We ran HSE06 on r2SCAN geometries on an O atom (bonded to 2 In and 2 Zn; 3.91 Å from the defect) at an O vacancy holding one H (charge +1; as H on metal; the missing O was bonded to 2 In and 1 Ga; nearest metals In at 2.1 Å, In at 2.4 Å, Zn at 2.6 Å, Ga at 2.7 Å and Zn at 3.1 Å) in In-Ga-Zn oxide (amorphous, 2:1:1 metal atomic ratio) (remark: such values missed their lab check; a learned potential made the glass) and found that its ¹⁷O quadrupole coupling C_Q (eQV_zz/h) is -4.01 MHz.
We ran rev-vdW-DF2 on a single-atom Ti adsorbate on free-standing penta-PdSe2 monolayer (remark: an unsure charge correction; such values missed their lab check) and found that its double acceptor level (−2/−1) above E_v is 2.01 eV, its double acceptor level (−2/−1) below E_c is -0.62 eV and its defect level ε(-1/-2) with respect to the vacuum level is -3.59 eV.
When an O atom (bonded to 3 In and 1 Ga; 3.02 Å from the defect) at an O vacancy holding two H (charge 0; as two H on metals; the missing O was bonded to 4 In; nearest metals In at 2.1 Å, In at 2.2 Å, In at 2.6 Å, In at 2.6 Å and In at 3.5 Å) in amorphous In-Ga oxide (In:Ga = 2:1) is calculated with HSE06 on r2SCAN geometries (remark: such values missed their lab check; a learned potential made the glass), the ¹⁷O quadrupole coupling C_Q (eQV_zz/h) is -4.20 MHz.
When an O atom (bonded to 3 In and 1 Ga at 1.91 to 2.23 Å) in a-InGaZnO4 (cooling rate 3 K/ps) (defect-free, melt-quenched sample 2) is calculated with r2SCAN with semicore states (remark: such values missed their lab check; a learned potential made the glass), the ¹⁷O quadrupole coupling C_Q (eQV_zz/h) is -2.40 MHz.
When W on Ru's site next to a vacancy of Ru in hcp Ru [P63/mmc] (in the lowest form on its migration path) is calculated with DFT-PBEsol (remark: a rival form or path lies close; this method missed its lab check), the lowest eigenvalue of the elastic dipole tensor (positive for lattice expansion) is -5.8 eV, the P_2, elastic dipole tensor eigenvalue with P_1 ≤ P_2 ≤ P_3 (positive for expansion) is -4.2 eV and the largest eigenvalue of the defect force-dipole tensor (positive when the defect expands the lattice) is -2.5 eV.
When the Mg_{W}–V_{W} center in bcc wolfram (at the lowest point of the migration energy curve) is calculated with RPBE (remark: the same calculation in PBEsol missed its lab check), the trace of the relaxation volume tensor is -4.2 Å^3.
We ran ωB97M-V/SMD//B3LYP-D4 on aqueous-phase Si–O bond scission in the SiO2 model cluster Si(OSiH3)2(OH)-OSiH3 by H2O with the assistance of H2PO4⁻ (associative pathway, 3 additional explicit waters, etchant concentration 1 mol/L) (remark: this method missed its lab check) and found that its effective activation Gibbs energy at 25 °C (maximum rise above the lowest preceding minimum, reactants included) is 58.8 kJ mol⁻¹, its log10 of the pseudo-first-order Eyring rate constant per bond in s⁻¹ at 25 °C and 1 mol/L etchant is 2.5 and its log10 of the bimolecular Eyring rate constant per bond (L mol⁻¹ s⁻¹, 25 °C, dilute limit) is 2.5.
We ran HSE06-D3(BJ)//r2SCAN+rVV10 on the reaction Ru(EtCp)2 → C14H17Ru* + H* (by C-H scission, and then H2O leaves to the gas; Ru(EtCp)2 = bis(ethylcyclopentadienyl)ruthenium) at a full inhibitor layer of ethanol (bound by EtOH + OH* → C2H5O* + H2O; 5.6 per nm²), less one molecule per cell, on Cu2O(100) with 5.6 bridging OH per nm² (a model of copper's native oxide) (1.43 nm² cell) (remark: not checked against measurements) and found that its reaction energy with the products still adsorbed, referenced to the separated reactants is 0.64 eV and its energy of the separated products relative to the separated reactants is 0.91 eV.
We ran LAK on r2SCAN geometries on an O atom (bonded to 1 In and 2 Zn; to 1 In and 3 Zn without the defect; 2.78 Å from the defect) at interstitial H (charge -1; as H on metal; nearest metals Zn at 1.7 Å, Zn at 1.8 Å, In at 2.6 Å, In at 2.9 Å and Ga at 3.0 Å) in amorphous In-Ga-Zn oxide (In:Ga:Zn = 5:1:6) (remark: such values missed their lab check; a learned potential made the glass; usually not the lowest form at this charge; the sign means little, as η is near 1) and found that its ¹⁷O quadrupole coupling C_Q (eQV_zz/h) is 4.77 MHz.
When wurtzite Al0.75Sc0.25N containing 4.17 at.% yttrium relative to total cations (zero external stress, single Al34Sc12Y2N48 SQS cell, concerted ferroelectric switching via layered hexagonal geometry) is calculated with HSE06 on r2SCAN+rVV10 geometries, the calculated bandgap (at the transition state) is 3.00 eV.
We ran DFT-PBEsol on a single adatom of Mo on Cu(111) with one quarter of its top-layer sites taken by Ir (remark: the same calculation in r2SCAN+rVV10 missed its lab check on metal adatoms; the adatom is metastable, as it's lower once it enters or rearranges the surface; the added element's arrangement is assumed) and found that its atomic adsorption energy with respect to the isolated atom (negative means binding) is -4.114 eV.
We ran r2SCAN+rVV10 on antipolar orthorhombic (Pbca) ZrO2 with Gd on 6.25% of the cation sites and compensating vacancies on 1.56% of the O sites (clamped to the polar phase's (001) plane at +3% biaxial strain, in its own lowest orientation, one quasi-random Zr30Gd2O63 cell) and found that its mean atomic charge of Gd from Bader analysis is 2.20 e, its mean atomic charge of Zr from Bader analysis is 2.68 e and its mean atomic charge of O from Bader analysis is -1.35 e.
When the aqueous acid–base equilibrium [PbF2(H2O)] ⇌ H⁺ + [PbF2(OH)]⁻ is calculated with LC-ωPBE-D3(BJ)/SMD//B3LYP-D4 with no outer waters and a literature proton hydration energy (remark: the same calculation in ωB97M-V/SMD missed its lab check; the method's mean absolute error on like measurements is 4.1 log units), the acidity constant pK_a at 25 °C is 12.7.
We ran rev-vdW-DF2 on an adatom of Li on free-standing monolayer 2H-WS2 and found that its stable charge state at midgap Fermi level is 1 e.
When the gas-phase dissociative electron attachment e⁻ + Mg(iPr)Cl → Mg(iPr)⁻ + Cl is calculated with CCSD(T)//ωB97X-D3(BJ) (remark: not checked against measurements), the thermochemical threshold at 0 K is 3.88 eV.
When the gas-phase ion-pair formation e⁻ + BH(NEt2) → BH⁻ + NEt2⁺ (rearranged) + e⁻ is calculated with PBE0-D3(BJ)//ωB97X-D3(BJ) (remark: not checked against measurements), the thermochemical threshold at 0 K is 9.62 eV.